SevenNet-0 (machine-learned potential) run on monoclinic Cu₂O₄SiZn (space group C2/m, no. 12), substitutional sulfur impurity at the oxygen site (S_O) (4-fold site), site fraction 1/16 finished: substitution energy = 3.38 eV
WC run on Pt3Ni4 (space group Immm), (010) surface, 8.9 Å film finished: theoretical band gap = 0.00 eV
DFT-r2SCAN run on cubic Ir₇Rh (space group Fm3̄m, no. 225), substitutional gold impurity at the iridium site (Au_Ir) (next to 10 Ir and 2 Rh), site fraction 1/28 finished: density of states within about 0.4 eV of the Fermi level = 0.941 states/eV per atom
DFT-HSE06 run on rhombohedral BaBi₃Pd₂ (space group R3̄m, no. 166) finished: density of states within about 0.4 eV of the Fermi level = 0.306 states/eV per atom
PET-OMat-S (machine-learned potential) run on monoclinic Cs₂Se₂SnTe₂Zn (space group C2, no. 5) finished: formation energy = -0.74 eV/atom
DFT-r2SCAN run on orthorhombic CoPd₅(100) (space group Cmmm, no. 65), thickness t = 7.6 Å (remark: doubtful) finished: spin polarisation near the Fermi level = -41.98 %
DFT-r2SCAN run on trigonal GeTaW (space group P31m, no. 157), substitutional niobium impurity at the tantalum site (Nb_Ta), site fraction 1/9 finished: density of states within about 0.4 eV of the Fermi level = 0.383 states/eV per atom
optB88-vdW run on K2PdCdHgCl8 (space group Cm) (remark: doubtful: it includes the strain energy of another functional's geometry) finished: formation energy = -1.31 eV/atom
DFT-r2SCAN run on cubic Be₄FeSi (space group F4̄3m, no. 216), substitutional rhenium impurity at the iron site (Re_Fe), site fraction 1/8 finished: substitution energy = 0.13 eV
DFT-r2SCAN run on rock-salt CZr (space group Fm3̄m, no. 225), substitutional antimony impurity at the zirconium site (Sb_Zr), site fraction 1/16 finished: density of states within about 0.4 eV of the Fermi level = 0.172 states/eV per atom
DFT-r2SCAN run on LaPt4Zn (space group Cmmm), Li substituting for Zn, 1 in 6 finished: lattice constant a = 5.526 Å, lattice constant b = 8.932 Å, lattice constant c = 4.437 Å, mean distance from the doped site to its 8 nearest neighbours = 2.653 Å, change in volume per atom = -0.194 %
DFT-r2SCAN run on rhombohedral C₂CdCoO₆ (space group R3̄, no. 148) finished: largest spin moment on one atom = 2.668 μB
DFT-r2SCAN run on monoclinic Ag₈In₃ (space group C2/m, no. 12) finished: lattice constant a = 9.369 Å, lattice constant b = 4.189 Å, lattice constant c = 10.73 Å, density = 9.864 g/cm³, mean distance to the nearest neighbour = 2.940 Å, β of the conventional cell = 105.0 °
DFT-HSE06 run on tetragonal Al₂BaSn₂(100) (space group P4/nmm, no. 129), thickness t = 7.6 Å (remark: doubtful) finished: density of states within about 0.2 eV of the Fermi level = 0.290 states/eV per atom
TASK run on orthorhombic Br₃K₂Tl(010) (space group Immm, no. 71), thickness t = 16.3 Å finished: electron affinity = 0.41 eV
DFT-HSE06 run on W3MoSi8 (space group P4/mmm), neutral Mo-on-W antisite (site 2 of 2), 48-atom cell finished: density of states within about 0.4 eV of the Fermi level = 0.067 states/eV per atom
GAM run on Pt4Cu5 (space group I4/mmm), (001) surface, 5.7 Å film finished: density of states within about 0.2 eV of the Fermi level = 0.855 states/eV per atom
r2SCAN+D4 run on tetragonal As₃BiMg₄Rb₄ (space group I4mm, no. 107) (remark: doubtful: it includes the strain energy of another functional's geometry) finished: formation energy = -0.75 eV/atom
DFT (LDA) run on rhombohedral Br₆Cu₂Sn (space group R3̄, no. 148), two-dimensional (2D) nanosheet, 2-layer finished: ionization energy = 6.10 eV
DFT-r2SCAN run on orthorhombic Cu₂S₄SiZn (space group Pmn2₁, no. 31), substitutional niobium impurity at the silicon site (Nb_Si), site fraction 1/4 finished: net spin moment of the cell = 1 μB, largest spin moment on one atom = 0.641 μB
DD-PBE0 run on ilmenite-type O₃SiZn (space group R3̄, no. 148) finished: theoretical band gap = 6.79 eV
mBEEF run on trigonal Al₂C₃N₃Ti₈ (space group P3̄m1, no. 164) (remark: doubtful: it includes the strain energy of another functional's geometry) finished: formation energy = -1.22 eV/atom
mBEEF run on tetragonal Ga₂GeMgN₄(100) (space group I4̄2m, no. 121), thickness t = 11.4 Å finished: electron affinity = 5.89 eV
DFT-r2SCAN run on tetragonal AgFeSc₂(110) (space group P4/mmm, no. 123), thickness t = 4.4 Å (remark: doubtful) finished: surface energy = 1.38 J/m2